Relaxed structures from a DFT study of interstitial O near the interface of amorphous HfO2 on monolayer WS2

They can include metastable forms and reference structures, such as a clean host or a free molecule. Learned potentials proposed many of the starting structures, and made any amorphous part.

A periodic cell (H8Hf46O97S32W16, charge -1, net moment 1 μB), relaxed in HSE06+D3(BJ):
199
Lattice="12.6808 0 0 0 10.9819 0 0 0 19.6542" pbc="T T T"
S 7.407 1.609 1.548
S 1.084 7.064 1.523
S 4.255 7.09 1.54
S 7.433 7.084 1.545
S 10.592 7.055 1.542
S 2.683 9.842 1.529
S 12.188 9.839 1.521
S 1.075 1.589 1.559
S 4.263 1.593 1.568
S 10.562 1.582 1.642
S 2.66 4.316 1.559
S 5.846 4.318 1.57
S 9.019 4.308 1.607
S 12.163 4.305 1.575
S 5.843 9.867 1.576
S 9.008 9.892 1.591
W 12.204 0.648 3.12
W 2.661 0.678 3.105
W 5.86 0.712 3.147
W 1.081 3.41 3.124
W 4.249 3.421 3.111
W 7.412 3.397 3.147
W 2.675 6.162 3.083
W 5.839 6.176 3.092
W 9.004 6.169 3.112
W 12.187 6.157 3.095
W 1.096 8.903 3.062
W 4.252 8.919 3.092
W 7.414 8.911 3.094
W 10.629 8.894 3.072
W 8.914 0.729 3.179
W 10.6 3.421 3.168
S 1.105 7.082 4.625
S 4.253 7.088 4.634
S 7.414 7.093 4.647
S 10.6 7.082 4.638
S 2.664 9.817 4.636
S 9.015 9.784 4.614
S 12.207 9.78 4.614
S 1.087 1.575 4.667
S 4.232 1.597 4.67
S 10.599 1.556 4.706
S 2.677 4.346 4.654
S 5.818 4.366 4.659
S 9.002 4.356 4.697
S 12.2 4.355 4.682
S 5.836 9.816 4.667
S 7.346 1.66 4.767
O 7.171 1.874 6.28
H 9.027 10.1 6.696
H 11.352 7.377 6.949
H 9.222 3.308 7.201
O 2.531 1.95 7.255
O 12.016 10.622 7.316
O 12.142 2.527 7.354
H 6.342 5.358 7.433
O 12.208 7.458 7.381
O 9.296 10.684 7.409
O 6.772 6.22 7.542
Hf 10.814 1.148 7.593
O 1.65 4.701 7.642
O 3.685 6.56 7.656
O 5.344 3.831 7.806
O 4.351 9.712 7.84
O 9.211 2.765 8.002
O 1.96 9.693 8.005
Hf 3.134 0.437 8.345
O 5.183 1.001 8.3
Hf 3.637 4.682 8.313
Hf 1.109 2.793 8.369
O 11.074 4.964 8.359
Hf 0.018 9.221 8.444
Hf 6.63 2.478 8.485
O 7.623 8.9 8.487
Hf 0.162 5.764 8.589
Hf 3.302 8.153 8.664
Hf 6.028 10.128 8.852
O 1.349 7.447 9.105
O 7.553 0.577 9.241
Hf 7.262 6.967 9.244
O 1.1 1.059 9.339
O 10.766 8.758 9.439
Hf 9.164 9.981 9.422
O 10.545 0.63 9.486
O 7.566 4.277 9.503
O 9.156 6.354 9.457
O 3.024 3.152 9.614
Hf 9.675 4.322 9.606
O 5.359 8.006 9.584
O 0.636 4.204 9.92
O 3.741 5.498 10.196
O 3.208 0.108 10.353
O 0.502 9.637 10.398
O 6.05 2.458 10.454
O 12.249 6.479 10.477
O 11.183 3.118 10.605
O 3.128 8.223 10.789
O 5.831 10.488 10.781
O 8.504 8.467 10.872
O 6.546 6.115 11.047
Hf 10.269 7.271 10.961
O 8.631 2.588 11.058
Hf 1.226 0.459 11.224
Hf 0.936 7.869 11.211
Hf 10.364 1.502 11.347
Hf 4.692 6.902 11.312
O 8.932 10.86 11.329
Hf 7.152 1.001 11.387
O 10.32 5.267 11.405
Hf 3.004 3.936 11.475
Hf 6.911 4.055 11.501
Hf 12.254 4.605 11.65
Hf 4.092 10.116 11.875
O 1.567 5.364 11.998
O 1.853 2.243 12.123
O 12.104 0.706 12.238
O 11.696 8.188 12.154
O 4.954 4.168 12.286
O 5.291 8.523 12.505
O 2.135 10.173 12.519
Hf 8.327 9.243 12.773
O 6.922 2.356 13.029
O 8.224 4.624 13.044
O 9.341 7.336 13.013
O 4.587 0.563 13.067
O 1.594 7.819 13.061
O 3.839 6.465 13.157
O 7.173 10.803 13.161
O 9.876 1.634 13.33
O 12.376 3.536 13.395
O 10.013 9.771 13.555
O 2.854 3.97 13.703
O 12.266 6.109 13.703
Hf 1.855 6.012 14.014
Hf 11.117 7.891 14.081
Hf 11.244 0.304 14.167
Hf 1.391 2.544 14.162
O 6.098 5.91 14.218
Hf 8.603 2.972 14.278
Hf 5.972 0.846 14.431
Hf 4.715 4.425 14.442
Hf 8.131 6.23 14.413
Hf 5.09 7.685 14.351
O 7.257 8.26 14.41
Hf 1.675 9.389 14.41
O 12.322 9.531 14.557
O 1.774 0.483 14.691
O 3.631 9.04 14.857
O 4.873 2.464 15.14
Hf 11.637 4.736 15.206
O 10.077 6.144 15.166
O 1.016 4.503 15.348
O 12.513 1.707 15.366
O 1.423 7.478 15.403
O 7.601 1.738 15.535
O 10.255 3.231 15.465
O 7.899 4.491 15.531
O 3.516 5.781 15.49
O 5.786 10.255 15.672
O 10.259 0.487 15.843
O 10.039 8.663 15.925
O 2.343 2.537 16.122
O 5.313 7.755 16.377
O 12.066 6.458 16.491
O 7.929 6.908 16.518
O 5.368 4.468 16.61
Hf 7.13 8.859 16.587
Hf 1.367 0.669 16.733
O 1.729 9.618 16.663
Hf 3.969 9.454 16.865
Hf 11.3 2.033 17.053
Hf 4.319 2.408 17.103
O 11.91 4.013 17.178
Hf 10.267 7.075 17.159
O 8.156 10.452 17.199
O 3.424 0.481 17.31
Hf 1.31 3.926 17.312
Hf 7.281 5.029 17.348
Hf 0.919 7.664 17.28
O 12.154 0.082 17.433
Hf 10.35 10.134 17.396
Hf 7.827 1.5 17.505
Hf 3.885 5.929 17.468
O 3.14 7.858 17.817
O 5.885 1.526 17.916
O 1.727 5.857 17.882
O 0.638 2.158 18.026
O 11.736 8.413 17.959
O 7.904 3.384 18.133
O 3.335 3.936 18.06
O 9.82 1.222 18.207
O 5.724 9.378 18.156
O 9.241 5.614 18.254
O 9.147 8.486 18.358
O 5.734 6.028 18.549
H 5.915 10.222 18.579
H 9.604 4.835 18.68
H 5.904 6.775 19.128
H 9.084 8.345 19.303

A periodic cell (H8Hf46O97S32W16, charge -2), relaxed in HSE06+D3(BJ):
199
Lattice="12.6808 0 0 0 10.9819 0 0 0 19.6542" pbc="T T T"
S 1.367 1.271 1.532
S 4.514 1.275 1.531
S 7.689 1.268 1.487
S 10.891 1.278 1.521
S 6.098 4.016 1.511
S 9.294 4.007 1.503
S 12.474 4.013 1.516
S 1.371 6.764 1.524
S 7.689 6.763 1.509
S 10.88 6.754 1.498
S 2.956 9.518 1.533
S 6.106 9.501 1.539
S 9.293 9.513 1.531
S 12.477 9.516 1.504
S 2.939 4.014 1.55
S 4.505 6.776 1.556
W 9.282 0.367 3.043
W 7.697 3.099 3.045
W 9.281 5.842 3.043
W 10.893 8.587 3.046
W 2.941 0.359 3.092
W 6.116 0.356 3.064
W 12.463 0.351 3.075
W 1.358 3.096 3.093
W 4.533 3.104 3.083
W 10.876 3.112 3.065
W 2.941 5.846 3.094
W 6.112 5.844 3.066
W 12.463 5.847 3.061
W 1.366 8.593 3.069
W 4.529 8.598 3.098
W 7.695 8.586 3.068
S 1.343 1.261 4.638
S 4.54 1.272 4.634
S 7.706 1.268 4.587
S 10.853 1.277 4.61
S 2.951 4.014 4.644
S 6.131 4.017 4.614
S 9.275 4.018 4.604
S 12.449 4.032 4.622
S 1.354 6.765 4.63
S 4.54 6.755 4.638
S 7.707 6.753 4.609
S 10.858 6.754 4.59
S 2.937 9.506 4.641
S 6.128 9.514 4.636
S 9.298 9.502 4.581
S 12.463 9.496 4.605
H 9.219 10.202 6.719
O 7.387 2.656 6.918
H 11.34 7.448 6.921
O 2.468 2.04 7.233
O 12.189 2.535 7.219
H 8.324 2.715 7.206
O 11.872 10.646 7.246
O 12.199 7.567 7.333
H 6.226 5.514 7.386
O 9.191 10.872 7.405
O 6.644 6.372 7.542
O 1.545 4.829 7.587
O 3.537 6.768 7.629
Hf 10.746 1.311 7.688
O 5.09 4.072 7.75
O 4.262 9.834 7.851
O 1.855 9.813 8.011
O 9.556 2.821 8.22
O 5.039 1.107 8.323
Hf 1.046 2.912 8.319
Hf 3.461 4.915 8.338
Hf 3.02 0.54 8.357
O 11.037 5.151 8.356
Hf 12.566 9.342 8.425
Hf 6.288 2.717 8.527
O 7.53 9.015 8.49
Hf 0.1 5.902 8.611
Hf 3.2 8.314 8.705
Hf 5.944 10.253 8.88
Hf 7.175 7.091 9.245
O 1.265 7.585 9.155
O 7.455 0.65 9.313
O 1.014 1.198 9.332
O 9.039 6.427 9.434
O 10.658 8.793 9.396
Hf 9.084 10.089 9.432
O 7.455 4.33 9.523
Hf 9.608 4.339 9.503
O 10.589 0.6 9.566
O 2.958 3.295 9.609
O 5.261 8.127 9.612
O 0.57 4.316 9.9
O 3.599 5.666 10.23
O 3.092 0.219 10.376
O 0.378 9.781 10.395
O 12.186 6.582 10.516
O 5.911 2.565 10.599
O 11.132 3.189 10.62
O 3.042 8.364 10.84
O 5.697 10.601 10.806
Hf 10.169 7.319 10.926
O 8.416 8.554 10.867
O 6.459 6.22 11.048
O 8.537 2.672 11.136
Hf 1.118 0.577 11.216
Hf 0.825 8.031 11.222
Hf 10.274 1.59 11.35
Hf 4.615 7.018 11.336
Hf 7.062 1.099 11.391
O 10.247 5.343 11.394
O 8.859 10.938 11.35
Hf 2.928 4.035 11.482
Hf 6.852 4.155 11.517
Hf 12.168 4.691 11.634
Hf 3.978 10.214 11.892
O 1.484 5.418 12.034
O 1.765 2.352 12.131
O 11.576 8.3 12.146
O 12.024 0.82 12.278
O 4.869 4.32 12.306
O 5.215 8.637 12.527
O 1.999 10.269 12.524
Hf 8.248 9.337 12.766
O 9.241 7.425 13.015
O 4.458 0.632 13.133
O 6.826 2.451 13.097
O 8.154 4.721 13.07
O 1.485 7.91 13.075
O 3.749 6.593 13.189
O 7.077 10.89 13.16
O 9.799 1.717 13.353
O 12.286 3.638 13.416
O 9.922 9.867 13.573
O 2.783 4.051 13.726
O 12.183 6.216 13.728
Hf 1.773 6.103 14.018
Hf 11.023 7.982 14.062
Hf 11.162 0.393 14.172
Hf 1.302 2.641 14.165
O 6.013 6.016 14.241
Hf 8.518 3.053 14.282
Hf 5.889 0.938 14.435
Hf 4.64 4.515 14.447
Hf 8.046 6.32 14.42
Hf 5.018 7.8 14.366
O 7.181 8.361 14.431
Hf 1.582 9.482 14.419
O 12.231 9.61 14.577
O 1.683 0.572 14.71
O 3.539 9.132 14.876
O 4.791 2.557 15.162
Hf 11.556 4.823 15.205
O 9.994 6.232 15.172
O 12.431 1.8 15.386
O 0.934 4.593 15.358
O 1.35 7.566 15.422
O 10.172 3.321 15.489
O 7.815 4.572 15.542
O 3.43 5.852 15.511
O 7.522 1.828 15.565
O 5.711 10.338 15.683
O 10.178 0.579 15.858
O 9.935 8.755 15.923
O 2.258 2.625 16.138
O 5.235 7.851 16.401
O 11.983 6.544 16.512
O 7.841 6.982 16.517
O 5.289 4.55 16.634
Hf 7.062 8.948 16.598
Hf 1.278 0.76 16.747
O 1.637 9.708 16.687
Hf 3.886 9.546 16.876
Hf 11.213 2.126 17.062
Hf 4.235 2.5 17.111
Hf 10.172 7.157 17.146
O 11.829 4.103 17.192
O 8.072 10.558 17.216
O 3.339 0.571 17.326
Hf 1.224 4.015 17.32
Hf 0.827 7.752 17.283
Hf 7.201 5.111 17.351
Hf 10.257 10.22 17.387
O 12.063 0.172 17.454
Hf 7.743 1.598 17.523
Hf 3.803 6.017 17.47
O 3.061 7.946 17.837
O 5.797 1.614 17.945
O 1.641 5.949 17.891
O 0.558 2.249 18.049
O 11.615 8.506 17.967
O 3.251 4.03 18.072
O 9.734 1.326 18.226
O 7.815 3.477 18.171
O 5.636 9.514 18.165
O 9.171 5.692 18.257
O 8.983 8.549 18.301
O 5.671 6.127 18.545
H 5.819 10.4 18.501
H 9.54 4.901 18.654
H 5.835 6.914 19.067
H 8.889 8.44 19.248

A periodic cell (H16Hf92O193S64W32, charge -1, net moment 1 μB), relaxed in HSE06+D3(BJ):
397
Lattice="12.6809 10.9819 0 -12.6808 10.9819 0 0 0 19.6542" pbc="T T T"
S 1.167 1.542 1.542
S -3.583 4.28 1.55
S -0.422 4.275 1.539
S -2.012 7.023 1.522
S 1.161 7.024 1.512
S 4.319 7.037 1.527
S 7.502 7.016 1.515
S -5.182 7.051 1.535
S -9.916 9.794 1.533
S -0.42 9.795 1.516
S 2.749 9.794 1.511
S 5.908 9.794 1.525
S 9.091 9.797 1.513
S 1.145 12.524 1.548
S 4.319 12.531 1.526
S 7.499 12.53 1.519
S 5.915 15.267 1.533
S -2.006 17.98 1.516
S 1.167 18 1.52
S -0.406 20.768 1.494
S 2.742 4.272 1.551
S -6.763 9.819 1.587
S -3.603 9.853 1.6
S -8.343 12.526 1.573
S -5.21 12.54 1.557
S -2.05 12.512 1.635
S 10.683 12.537 1.552
S -6.766 15.248 1.561
S -3.589 15.232 1.589
S -0.438 15.238 1.563
S 2.733 15.259 1.553
S 4.327 18.034 1.55
W 7.492 8.858 3.048
W -1.991 19.834 3.034
W -0.417 0.614 3.081
W -2.003 3.378 3.108
W 1.156 3.366 3.104
W -6.763 6.12 3.083
W -3.602 6.12 3.082
W -0.421 6.115 3.074
W 2.744 6.117 3.076
W 5.909 6.129 3.075
W -8.353 8.874 3.106
W -5.191 8.864 3.103
W -1.979 8.851 3.068
W 1.169 8.858 3.054
W 4.328 8.87 3.067
W -9.948 11.611 3.106
W -0.405 11.584 3.114
W 2.741 11.614 3.085
W 5.912 11.614 3.073
W 9.079 11.614 3.071
W -5.2 14.336 3.141
W 1.158 14.344 3.116
W -8.361 14.359 3.111
W 4.333 14.352 3.086
W 7.499 14.353 3.079
W -3.602 17.099 3.084
W -0.416 17.091 3.082
W 2.75 17.098 3.086
W 1.169 19.839 3.057
W -6.756 11.647 3.159
W -3.691 11.667 3.18
W -2.006 14.356 3.155
S 1.138 1.529 4.644
S -3.604 4.293 4.643
S -0.419 4.305 4.648
S 2.741 4.302 4.65
S -5.183 7.03 4.638
S -2.012 7.027 4.618
S 1.171 7.036 4.618
S 4.328 7.047 4.621
S 7.493 7.051 4.617
S -3.584 9.739 4.62
S -0.396 9.736 4.612
S 9.092 9.747 4.562
S -9.953 9.771 4.641
S 2.746 9.772 4.619
S 5.921 9.777 4.618
S 4.334 12.52 4.633
S 7.493 12.521 4.629
S 10.66 12.502 4.637
S 2.764 15.271 4.646
S 5.918 15.273 4.629
S -2.012 18.024 4.606
S 1.172 18.018 4.624
S 4.336 18.012 4.637
S -0.417 20.728 4.589
S -6.768 9.769 4.68
S -8.386 12.537 4.676
S -2.008 12.5 4.698
S 1.168 12.506 4.655
S -6.789 15.311 4.651
S -3.602 15.298 4.681
S -0.406 15.291 4.67
S -5.282 12.614 4.786
O -5.544 12.884 6.281
H -3.638 10.124 6.689
H 8.988 10.119 6.697
H -1.393 7.424 6.944
H -1.383 18.39 6.951
H -3.689 3.395 7.173
O -10.226 12.981 7.239
H -3.462 14.335 7.186
O -0.644 2.565 7.348
O -0.713 10.647 7.298
O 11.879 10.655 7.29
O 2.518 12.989 7.251
O -0.557 13.541 7.344
O -0.536 7.494 7.375
O -3.435 10.738 7.399
O 9.14 10.774 7.382
H -6.401 16.401 7.421
O -0.522 18.485 7.367
O 6.714 6.278 7.531
H 6.317 16.37 7.469
O 1.571 4.745 7.63
O -5.942 6.254 7.579
O 3.623 6.604 7.649
Hf -1.896 12.169 7.59
Hf 10.706 12.17 7.573
O 1.628 15.729 7.641
O 3.647 17.58 7.664
O -8.39 9.762 7.83
O 4.313 9.768 7.843
O 5.344 14.838 7.819
O -7.404 14.86 7.795
O 8.931 13.779 7.931
O 1.918 9.74 7.997
O -10.789 9.753 7.974
O -3.475 13.79 7.984
Hf 3.566 4.722 8.301
Hf -9.607 11.474 8.331
Hf 3.099 11.468 8.342
O -7.559 12.031 8.284
O 5.176 12.047 8.287
Hf 3.618 15.696 8.312
O -1.647 16.001 8.344
Hf 1.024 2.835 8.351
O -1.688 4.978 8.363
Hf -0.024 9.257 8.438
Hf 1.083 13.823 8.364
Hf -0.043 20.256 8.418
O -5.11 8.945 8.491
O 7.564 8.962 8.492
Hf -6.11 13.507 8.466
Hf 0.087 5.802 8.585
Hf -9.436 8.201 8.647
Hf 0.127 16.79 8.583
Hf 3.252 8.2 8.657
Hf 6.59 13.548 8.695
Hf -6.708 10.177 8.836
Hf 5.977 10.188 8.874
O 1.292 7.484 9.091
O 1.293 18.49 9.085
Hf 7.206 7.019 9.236
O -5.18 11.604 9.226
O 1.017 1.102 9.319
Hf -5.472 7.026 9.278
O 7.495 11.636 9.285
O 1.084 12.081 9.329
O -1.964 8.8 9.436
Hf -3.564 10.027 9.412
Hf 9.099 10.034 9.431
O -3.581 17.382 9.444
O -1.982 19.799 9.418
O -3.576 6.4 9.465
O -2.171 11.648 9.48
O 10.451 11.685 9.469
O -5.158 15.285 9.477
O 2.946 3.191 9.598
Hf -3.073 4.381 9.638
O -7.38 8.054 9.581
O 5.305 8.057 9.584
O 2.992 14.175 9.615
Hf -3.047 15.348 9.587
O 7.485 15.34 9.6
O 0.555 4.237 9.908
O 0.585 15.228 9.905
O 3.687 5.53 10.186
O 3.723 16.504 10.199
O -9.546 11.144 10.337
O 3.189 11.123 10.349
O 0.463 9.676 10.392
O -6.685 13.48 10.437
O 0.427 20.675 10.37
O -0.489 6.517 10.473
O -0.471 17.511 10.469
O -1.578 3.167 10.613
O 5.954 13.498 10.562
O -1.547 14.145 10.595
O 3.073 8.256 10.78
O -6.918 10.54 10.761
O 5.807 10.528 10.811
O 3.065 19.253 10.77
O -4.226 8.51 10.871
O 8.453 8.514 10.868
Hf -2.464 18.295 10.946
O 6.491 6.148 11.024
Hf -2.46 7.325 10.965
O -4.1 13.605 11.048
O -6.183 6.198 11.106
O 8.551 13.604 11.064
Hf 0.889 7.904 11.203
Hf -11.521 11.491 11.207
Hf 1.189 11.478 11.219
Hf 0.879 18.92 11.195
Hf 4.636 6.939 11.304
O -3.796 10.901 11.317
O 8.875 10.901 11.343
Hf -2.36 12.525 11.336
Hf 4.628 17.941 11.311
O -2.42 5.315 11.408
Hf -5.578 12.023 11.367
Hf 10.299 12.527 11.357
O -2.405 16.295 11.386
Hf 2.954 3.97 11.465
Hf 7.1 12.023 11.467
Hf 2.975 14.948 11.488
Hf -5.819 15.073 11.48
Hf 6.86 15.119 11.596
Hf -0.471 15.63 11.642
Hf -0.481 4.646 11.653
Hf -8.653 10.17 11.859
Hf 4.057 10.158 11.889
O 1.513 5.398 11.986
O 1.532 16.359 11.993
O 1.79 2.283 12.113
O -1.03 8.232 12.15
O 1.824 13.257 12.122
O -1.042 19.218 12.144
O -0.643 0.744 12.229
O -0.615 11.73 12.226
O -7.779 15.181 12.271
O 4.911 15.204 12.328
O -7.462 8.583 12.503
O 5.245 8.554 12.503
O -10.623 10.2 12.491
O 2.102 10.224 12.521
Hf -4.399 9.287 12.771
Hf 8.275 9.271 12.781
O -3.387 7.382 13.023
O -5.816 13.371 13.014
O -4.504 15.633 13.022
O -3.392 18.352 12.998
O 1.531 18.83 13.046
O -4.479 4.674 13.084
O 3.784 6.498 13.142
O 1.548 7.862 13.052
O -5.574 10.836 13.134
O -8.17 11.591 13.058
O 4.59 11.592 13.063
O 6.883 13.397 13.083
O 7.159 10.853 13.219
O 3.784 17.498 13.16
O -2.851 12.647 13.317
O 9.819 12.666 13.339
O -0.36 3.574 13.395
O -0.351 14.546 13.381
O 9.965 9.803 13.547
O -2.715 9.814 13.555
O 2.801 4.003 13.692
O -0.463 6.147 13.7
O 2.813 14.984 13.713
O -0.471 17.116 13.673
Hf 1.809 6.052 14.005
Hf 1.804 17.026 14.005
Hf -1.606 7.937 14.082
Hf -1.615 18.901 14.069
Hf 1.337 2.579 14.156
O 6.047 5.934 14.194
O -6.632 5.953 14.238
Hf -1.479 11.329 14.16
Hf 11.19 11.319 14.164
Hf 1.349 13.561 14.16
Hf -7.649 7.733 14.343
Hf -4.131 13.979 14.259
Hf 8.562 14.001 14.325
Hf 4.665 4.452 14.427
Hf -4.595 6.291 14.445
Hf 5.043 7.709 14.351
O -5.479 8.308 14.409
O 7.205 8.288 14.405
Hf 1.637 9.429 14.409
Hf -6.768 11.864 14.408
Hf -4.605 17.233 14.392
Hf 1.614 20.404 14.392
O -0.395 9.578 14.541
Hf 5.93 11.869 14.479
Hf 4.666 15.447 14.479
O -0.42 20.541 14.565
O -10.971 11.495 14.675
O 1.74 11.507 14.696
O -9.116 9.078 14.851
O 3.599 9.081 14.851
O -7.862 13.475 15.129
O -2.662 17.147 15.141
Hf -1.084 4.78 15.215
O -2.646 6.188 15.18
O 4.822 13.481 15.172
Hf -1.098 15.744 15.18
O 0.973 4.538 15.344
O 0.96 15.52 15.336
O -0.222 1.74 15.366
O 1.382 7.516 15.393
O -0.212 12.727 15.361
O -2.478 14.241 15.448
O 1.371 18.493 15.392
O -2.467 3.272 15.489
O 3.481 5.824 15.475
O -5.129 12.734 15.514
O -4.84 15.488 15.507
O 3.451 16.793 15.499
O -4.828 4.549 15.563
O -6.958 10.29 15.648
O 7.549 12.778 15.578
O 5.742 10.297 15.704
O -2.466 11.505 15.838
O 10.203 11.504 15.839
O -2.643 8.698 15.926
O 9.938 8.696 15.908
O 2.289 2.564 16.112
O 2.293 13.561 16.13
O -7.446 7.793 16.377
O 5.285 7.79 16.372
O -0.684 17.498 16.445
O -0.641 6.483 16.499
O 7.877 6.907 16.489
O -4.806 6.979 16.538
Hf -5.638 8.912 16.574
Hf 7.112 8.878 16.599
O -7.362 15.473 16.597
O 5.314 15.497 16.631
O -11.023 9.649 16.655
O 1.699 9.656 16.657
Hf -11.379 11.681 16.724
Hf 1.325 11.69 16.735
Hf -8.792 9.485 16.861
Hf 3.94 9.492 16.861
Hf -1.431 13.053 17.044
Hf -1.43 2.067 17.059
Hf -8.412 13.408 17.092
Hf 4.261 13.432 17.131
Hf -2.496 18.076 17.127
O -0.81 4.045 17.187
Hf -2.427 7.12 17.171
O -4.567 10.459 17.202
O 8.098 10.514 17.204
O -0.832 15.042 17.162
Hf 1.267 3.953 17.309
Hf 0.9 7.697 17.277
O -9.322 11.492 17.305
O 3.379 11.503 17.323
Hf 1.248 14.95 17.305
Hf -5.45 16.021 17.329
Hf 0.839 18.684 17.261
Hf -5.451 5.089 17.373
Hf -2.358 10.168 17.396
Hf 10.274 10.166 17.379
O -0.564 11.103 17.43
O 12.087 11.093 17.433
Hf 3.846 5.952 17.456
Hf -4.896 12.497 17.483
Hf 7.767 12.536 17.545
Hf 3.819 16.957 17.471
O 3.111 7.887 17.808
O 3.065 18.879 17.825
O 1.702 5.882 17.877
O -6.841 12.521 17.898
O 1.647 16.886 17.872
O -1.056 19.422 17.949
O 0.591 2.183 18.026
O -0.941 8.447 17.96
O 5.825 12.555 17.958
O 0.578 13.186 18.024
O 3.295 3.954 18.05
O -7.038 9.446 18.145
O -4.818 14.379 18.113
O 3.27 14.97 18.07
O -3.473 5.654 18.244
O 5.693 9.395 18.162
O -2.906 12.229 18.2
O 9.764 12.254 18.215
O 7.834 14.425 18.173
O 8.989 8.492 18.286
O -3.499 16.622 18.252
O -3.494 8.532 18.4
O 5.698 6.046 18.537
H -6.854 10.311 18.53
H -3.109 4.864 18.648
O -7.007 6.093 18.554
H 5.889 10.246 18.569
H -3.129 15.844 18.673
H 5.867 6.809 19.095
H -6.847 6.864 19.102
H 8.857 8.333 19.221
H -3.471 8.391 19.347
